Computed values

Within transition-state theory on RPBE with r²SCAN+rVV10's prefactor, Os/W(100) (single adatom) (remark: the same calculation in r2SCAN+rVV10 missed its lab check on barriers) is found to have a hopping rate per path in the second easiest direction at 25 °C of 2.8e-18 s⁻¹, a hopping rate per path in the second easiest direction at 100 °C of 2.8e-12 s⁻¹, a hopping rate per path in the second easiest direction at 250 °C of 2e-05 s⁻¹ and a hopping rate per path in the second easiest direction at 400 °C of 0.12 s⁻¹.

a single Pd adatom on Si(100)-(2×1), with one H on each dimer atom was studied in transition-state theory on r²SCAN+rVV10 (remark: this method missed its lab check on barriers; the adatom is metastable, as it's lower once it enters or rearranges the surface), where its hopping rate per path in the second easiest direction at 25 °C equals 3200 s⁻¹, its hopping rate per path in the second easiest direction at 100 °C equals 200000 s⁻¹, its hopping rate per path in the second easiest direction at 250 °C equals 2.2e+07 s⁻¹ and its hopping rate per path in the second easiest direction at 400 °C equals 3.1e+08 s⁻¹.

Within transition-state theory on rev-vdW-DF2 with r²SCAN+rVV10's prefactor, a single Ge adatom on bare GaN(10-10) (remark: the same calculation in r2SCAN+rVV10 missed its lab check on barriers; the adatom is metastable, as it's lower once it enters or rearranges the surface; assumes that the spin changes freely along the path; the prefactor is assumed, and may be tenfold off) is found to have a hopping rate per path in the second easiest direction at 25 °C of 6.5e-17 s⁻¹, a hopping rate per path in the second easiest direction at 100 °C of 4e-11 s⁻¹, a hopping rate per path in the second easiest direction at 250 °C of 0.00016 s⁻¹ and a hopping rate per path in the second easiest direction at 400 °C of 0.74 s⁻¹.

Within transition-state theory on RPBE with r²SCAN+rVV10's prefactor, isolated Ta(ads) on biaxially strained Cu(110) (ε = −3%, compressive) (remark: not checked against measurements; the adatom is metastable, as it's lower once it enters or rearranges the surface; the adatom is partly embedded, or the surface buckles under it) is found to have a hopping rate per path in the second easiest direction at 25 °C of 4.1e-30 s⁻¹, a hopping rate per path in the second easiest direction at 100 °C of 1.2e-21 s⁻¹, a hopping rate per path in the second easiest direction at 250 °C of 5.3e-12 s⁻¹ and a hopping rate per path in the second easiest direction at 400 °C of 1.2e-06 s⁻¹.